PBEsol predicts that diamond-cubic germanium (#227) (remark: the host's gap nearly or wholly closes in this functional) has a Ge–Ge bond-stretching force constant (4 nearest Ge neighbours) of 6.6 eV/Å². HSE06 on r2SCAN geometries predicts that an O atom (bonded to 3 Ga at 1.86 to 1.93 Å) in amorphous Ga-Zn-O with Ga:Zn = 1:1 (defect-free, quenched sample 2) (remark: such values missed their lab check; a learned potential made the glass) has a NQCC C_Q for ¹⁷O of 5.40 MHz. LDA on r2SCAN+rVV10 geometries gives a free-standing (101) slab of tetragonal (P42/nmc) HfO2 with 6 cation layers (indexed on a 3.6 × 3.6 × 5.2 Å cell, bare, doped with 2 Y for Hf and 1 O vacancy per 45 Å² cell, dopants in the outermost cation layer) (remark: the same calculation in r2SCAN+rVV10 missed its lab check; the doped film is only metastable; the doped film is only metastable with the dopants in the middle) an energy change on moving Y from the middle of the film to this layer (negative if favorable) of -0.632 eV per Y. one-shot HSE06 on r2SCAN+rVV10 orbitals and geometries gives a free-standing (110) film of 3 cation layers cut from zinc blende (F-43m) ZnO (indexed on a 4.5 × 4.5 × 4.5 Å cell, bare) (remark: this method missed its lab check; the k-mesh can miss a band edge) an IP (bulk VBM, average of both sides) of 7.02 eV. RPBE gives S on the Ru site at the coincidence interface between RuAl(110) and Si-terminated 3C-SiC(111) (one solute atom per 1.64 nm², matched at 13:20 surface cells, rotated by 16.1°, SiC strained by 0.8% and -1.3%) (remark: not checked against measurements; an idealized interface, with no sites tried inside the SiC) an energy of the solute at its most stable segregation site minus that on a substitutional site in bulk RuAl of -1.33 eV. r²SCAN gives an As dopant on a Si site neighboring a C dopant on a Si site (AsSi–CSi) in α-quartz silicon dioxide (#154) (charge +1) a Bader atomic charge at a single Si site (distance to defect centre: 4.9 Å) of 3.23 e. transition-state theory on optB88-vdW//r2SCAN+rVV10 (no better than guessing on published processes) gives the initial uptake of dicarbonyl(cyclopentadienyl)(ethyl)ruthenium after the inhibitor acetylacetone (enol) (100 Pa; a layer with a one-molecule gap in each cell wherever it stays) on bare Ru(0001) vs. a-SiO2 (4.1 OH/nm²) (precursor at 10 Pa) (remark: r2SCAN+rVV10 missed its lab check on sticking probabilities; first steps on ideal surfaces, not a film's selectivity; one patch of a glass that a learned potential made; the slab has a lower form; this approach missed its lab check on selectivity; uptake on Ru(0001) may be too high; uptake on SiO2 is rough) a log10 of the relative uptake rate on Ru(0001) versus SiO2 at 150 °C of 1.1, a log10 of the relative uptake rate on Ru(0001) versus SiO2 at 250 °C of 0.5 and a log10 of the relative uptake rate on Ru(0001) versus SiO2 at 350 °C of 0.1. r2SCAN ΔSCF on r2SCAN+rVV10 geometries predicts that a Si atom (in Cl2Si; bonded to 2 Cl, and to 3 Rh of the surface; one of 2 alike) of reacted Si2Cl6 (split into 2 × Cl2Si (on Rh) and 2 × Cl (on Rh)) on uncovered (111) face of rhodium (coverage 1.01 per nm²) (remark: its lab check passed, but had no case like this; other products may be lower) has an EB(Si 2p3/2) (EF = 0, calibrated to one experimental line) of 100.53 eV.